Crystal  Space group  Theory  Theoretical band gap [eV]
RbAg(NO3)F  P-6m2, hexagonal  GW (G0W0 from r2SCAN)  4.81
K2ZnSn  Cmcm  HSE06  0.59
Al5O3N3  Pmm2, orthorhombic  HSE06  5.04
CuCdAlTe3  Cm, monoclinic  HSE06+D3  1.65